| compound | space group | method | result |
|---|---|---|---|
| Mg₂ScUN₄ | P2/m | r2SCAN | m*h,b 12 m₀; hole effective mass mh* at 3° from [100] 14 m₀ |
| FrAuPaTe₃ | Cmcm | HSE06 | theoretical minimum direct energy gap 1.65 eV |
| InBi | P63/m | r²SCAN+rVV10 | magnitude of the Bi quadrupole coupling constant 67.6 MHz; highest nuclear quadrupole resonance frequency of bismuth 10.7 MHz |
| Rb2Li2ThTe4 | C2/m | HSE06 | theoretical minimum direct energy gap 2.06 eV; theoretical band-gap energy (incl. SOC) 1.84 eV; theoretical spin-orbit-corrected direct band-gap energy 1.84 eV |